The reaction PH2(tBu) → PH2* + tBu* (PH2(tBu) = (tert-butyl)phosphine) on Ge(100)-2×1:H, with a single H on every dimer atom (cell footprint 1.28 nm²) was studied in r²SCAN+rVV10, where its P–Ge separation at the saddle point for the bond that forms equals 2.38 angstrom, its C–Ge separation at the saddle point for the bond that forms equals 2.84 angstrom, its d<sub>TS</sub>(P–C) of the bond cleaved in the reaction equals 2.83 angstrom and its lower bound on the saddle-point imaginary frequency equals 172 cm^-1.